Calculated properties

| Crystal | System | Theory | Remark | Closest Ni-N contact distance between the two sides of the interface [Å] | Closest Ni-Ti contact distance between the two sides of the interface [Å] | Closest Si-N contact distance between the two sides of the interface [Å] | Closest Si-Ti contact distance between the two sides of the interface [Å] |
|---|---|---|---|---|---|---|---|
| coincidence interface of Si-terminated NiSi2(111) with Ti-terminated TiN(111) | matched at 7:12 surface cells, rotated by 10.9°, TiN strained by -2.8% and -2.8% | r²SCAN | an idealized interface | 3.99 | 2.99 | 3.36 | 2.43 |